Simulation summary

* Ge-Si bond oxidation in an aqueous medium with H₂SO₅ as the oxidizing agent (SiGe represented by a GeH(OH)₂-SiH₃ cluster), 1 mol dm⁻³ preassociated etchant, 3 further water molecules treated explicitly, oxidation in more than one elementary step: B3LYP-D4/C-PCM (remark: this method missed its lab check; ωB97M-V's barriers for Ge and SiGe are far above those from measured etch rates) free energy rise between the two structures that determine the ωB97M-V barrier (25 °C) 67.3 kJ mol⁻¹
* the aqueous oxidation of the Si-Sb bond of SiH2(OH)-SbH2 (a cluster model of antimony-doped silicon) by peracetic acid, 3 further explicit waters, etchant at 1 mol/L, multistep oxidation: B3LYP-D4/C-PCM (remark: this method missed its lab check) free energy rise between the two structures that determine the ωB97M-V barrier (25 °C) 73.6 kJ mol⁻¹
* Ga–O bond-breaking reaction of the Ga₂O₃ model cluster Ga(OH)₂(H₂O)-OGa(OH)₂(H₂O) with HO₂⁻ (O–O bond retained) in water, 3 additional explicit H₂O, etchant at 1 mol L⁻¹, path starting with binding of the new group at the metal center: B3LYP-D4/C-PCM (remark: this method missed its lab check; the metal has fewer neighbors than in many solids, so may react far more easily than its film; the metal may hold too few waters; ωB97M-V's barriers on metals are below measured ones; forms with a further bridge, which can be much lower, were left out) free energy rise between the two structures that determine the ωB97M-V barrier (25 °C) 37.6 kJ mol⁻¹
* the aqueous oxidation of the Si-As bond of SiH2(OH)-AsH2 (a cluster model of arsenic-doped silicon) by H2O2 with HF, 3 further explicit waters, etchant at 1 mol/L, its parts already together, multistep oxidation: B3LYP-D4/C-PCM (remark: this method missed its lab check) free energy rise between the two structures that determine the ωB97M-V barrier (25 °C) 75.8 kJ mol⁻¹